formula, case, theory, remark, initial-state chemical shift of the Zn 1s binding energy from its mean in the defect-free film [eV], "ΔEB(Zn 1s, initial state) with respect to the same site in the defect-free cell [eV]"
a-Ga-Zn-O (cation ratio Ga:Zn = 1:5), "Zn atom (bonded to 4 O; to 5 O without the defect; 2.54 Å from the defect) at an O vacancy (charge +2; the missing O was bonded to 4 Zn; nearest metals Zn at 2.1 Å, Zn at 2.4 Å, Zn at 2.5 Å, Zn at 2.5 Å and Zn at 3.0 Å)", DFT-r2SCAN, "not checked against measurements; a learned potential made the glass; without the cell's charged background, about 0.2 eV higher per unit of positive charge; with the core hole its sign may differ", -0.21, 0.23
amorphous Ga-Zn oxide (Ga:Zn = 2:1), "Zn atom (bonded to 4 O; 3.50 Å from the defect) at interstitial H (charge -1; as a hydroxyl; nearest metals Ga at 2.5 Å, Zn at 2.6 Å, Ga at 2.7 Å, Zn at 2.7 Å and Zn at 2.9 Å)", DFT-r2SCAN, "not checked against measurements; a learned potential made the glass; metals trap two of the electrons; includes a lasting rearrangement of the glass; without the cell's charged background, about 0.2 eV higher per unit of positive charge; with the core hole its sign may differ", -0.29, -0.04